Calculated properties

We ran HSE06 on a germanium vacancy close to the Ge(001)/GeO<sub>2</sub> interface (0.9 Å into the Ge from interface 1, at a site bonded to 2 Ge + 2 O) (remark: one site in one model; one charge is only metastable; the defect moves or rebonds away from this site; includes a wider rearrangement of the stack; not converged with the cell's size; this method missed its lab check; includes rebonding) and found that its defect level for the vertical transition from charge -4 to -3, measured from the germanium valence band edge is 0.69 eV and its mass-weighted distortion ΔQ (-3/-4) is 13.1 amu^½ Å.

We ran r²SCAN+rVV10 with HSE06 band edges on interstitial Pt in monoclinic As2Se3 (space group P21/c) (in the growth that favours it most, with chemical potentials relative to the elements of -1.24 eV for Pt) (remark: a lower state may be missing; not checked against measurements) and found that its defect formation enthalpy with the Fermi energy at midgap is 1.74 eV.

When gaseous Mn(CF3)(CO)4 (name: tetracarbonyl(trifluoromethyl)manganese) is calculated with G0W0@ωB97X-D3(BJ)//ωB97X-D3(BJ) (remark: not checked against measurements), the ionisation energy of occupied level 1, counted from the highest, degenerate levels grouped is 9.0 eV, the ionisation energy of occupied level 2, counted from the highest, degenerate levels grouped is 9.2 eV, the ionisation energy of occupied level 3, counted from the highest, degenerate levels grouped is 10.6 eV, the ionisation energy of occupied level 4, counted from the highest, degenerate levels grouped is 14.7 eV, the ionisation energy of occupied level 5, counted from the highest, degenerate levels grouped is 14.8 eV and the ionisation energy of occupied level 6, counted from the highest, degenerate levels grouped is 15.2 eV.

When an O atom (bonded to 3 In and 1 Zn; 2.66 Å from the defect) at interstitial H (charge +1; as a hydroxyl; nearest metals Zn at 2.3 Å, In at 2.6 Å, In at 2.7 Å, In at 2.7 Å and In at 2.8 Å) in amorphous In-Zn-O with In:Zn = 2:1 is calculated with r2SCAN (remark: such values missed their lab check; a learned potential made the glass; the structure isn't a minimum in HSE06), the electric quadrupole coupling constant C_Q of the O-17 nucleus is 2.00 MHz and the EFG asymmetry parameter η is 0.29.

When carbon replacing oxygen paired with silicon replacing hafnium in monoclinic HfO<sub>2</sub> (space group P2<sub>1</sub>/c) (3-fold Hf-coordinated O site, mean distance 2.08 Å, total magnetic moment 1 μB for q = +3 and 0 μB for q = +2) is calculated with r2SCAN (remark: it has rearranged away from the named sites; the host also self-traps holes; such energies were too low in their lab check), the classical (Franck-Condon) emission energy for radiative hole capture at charge +2 is 0.52 eV and the Franck-Condon photoionization energy for hole release from charge +3 is 3.20 eV.

When the product complex of the gas-phase silylation Mo(N(CH3)2)4 + SiH2Cl2 → Mo(N(CH3)2)3(SiHCl2) + HN(CH3)2 (singlet) is calculated with ωB97X-D3(BJ), the r_H–N (bond formed during the reaction) is 1.01 angstrom and the Mayer bond order of the H–N bond formed in the reaction is 0.93.

We ran PBEsol ΔSCF on HSE06 geometries on a Hf atom (bonded to 6 O at 1.99 to 2.23 Å; 5.5 Å from the defect's centre; 1.0 Å into the amorphous HfO2 from the interface) at a Ga vacancy with added 2 H (charge -1; 4.0 Å into the amorphous InGaZnO4 from the interface) in a stack of a-HfO<sub>2</sub>/a-InGaZnO<sub>4</sub> stack (remark: atoms' shifts narrowly missed their lab check; one small model of the interface; includes a wider rearrangement of the stack; the passivant doesn't stay bonded at the defect; the frozen core made Hf's shifts 21% too large in test molecules) and found that its ΔE<sub>B</sub>(Hf 4f) referenced to the average line position inside the a-HfO<sub>2</sub> layer without the defect is -0.31 eV, its Hf 4f ΔBE (initial-state part, ref. mean BE inside a-HfO<sub>2</sub> without the defect) is -0.39 eV and its core-hole relaxation contribution to the Hf 4f chemical shift vs. the defect-free a-HfO<sub>2</sub> interior average is 0.08 eV.

When a silicon vacancy near the interface between SiO<sub>2</sub> and Si<sub>0.75</sub>Ge<sub>0.25</sub>(110) strained to the Si lattice (0.8 Å from interface 2 on the Si<sub>0.75</sub>Ge<sub>0.25</sub> side, at a site with 1 O and 3 Si nearest neighbours) is calculated with HSE06 (remark: one site in one model; one charge is only metastable; includes a wider rearrangement of the stack; its rebonding leaves an atom further out short of a bond; not converged with the cell's size; this method missed its lab check), the E(+2/+1) − E<sub>V</sub>, with E<sub>V</sub> of Si<sub>0.75</sub>Ge<sub>0.25</sub> is -0.41 eV, the (+2/+1) charge transition level below the CBM of Si<sub>0.75</sub>Ge<sub>0.25</sub> is 1.31 eV, the E(+2/+1) − E<sub>V</sub>, with E<sub>V</sub> of amorphous SiO<sub>2</sub> is 3.46 eV, the CTL (+2/+1) depth below the a-SiO<sub>2</sub> CBM is 4.02 eV, the E(+2/0) − E<sub>V</sub>, with E<sub>V</sub> of Si<sub>0.75</sub>Ge<sub>0.25</sub> is -0.68 eV and the (+2/0) charge transition level below the CBM of Si<sub>0.75</sub>Ge<sub>0.25</sub> is 1.57 eV.